Computed values

amorphous form of InGaZnO4, O atom (neighbours Ga at 1.82 Å (which has 4 O), Zn at 1.97 Å (3 O), In at 2.09 Å (5 O); 2.41 Å from the defect) at an O vacancy (charge 0; the missing O was bonded to 1 In, 1 Ga and 1 Zn; nearest metals Zn at 1.7 Å, Ga at 1.7 Å, In at 2.5 Å, Ga at 2.6 Å and In at 2.9 Å)
functional: LAK ΔSCF on r2SCAN geometries
remark: not checked against measurements; a learned potential made the glass; includes a lasting rearrangement of the glass
ΔBE(O 1s) relative to the O mean in the defect-free film: 0.06 eV